Crystal; Space group; Theory; Result
Ba₇Fe₆S₁₄; #15; r²SCAN+rVV10; "elastic tensor component C44 20.5 GPa; elastic tensor component C55 14.3 GPa; elastic tensor component C66 16.7 GPa; elastic tensor component C15 2.0 GPa; elastic tensor component C25 -0.5 GPa; elastic tensor component C35 -0.6 GPa"
TaNbWMo; #99; r²SCAN; calculated fundamental gap including spin–orbit effects 0.00 eV
FrRbTe₂; #62; r²SCAN+rVV10; "V_zz at the Te nucleus 86.1 ×10²¹ V/m²; asymmetry parameter η of the Te EFG tensor 0.00"
Rb₂PuI₂Cl₄; #12; r²SCAN+rVV10 shifted to the HSE06 gap; "calculated absorption edge offset above E_g 0.04 eV; direct absorption edge (α = 10 μm⁻¹) 2.94 eV; direct-transition absorption coefficient α(589 nm) 2.8 per μm; maximum theoretical PV efficiency for a 0.5-micrometer-thick absorber (direct absorption only) 19.2 %"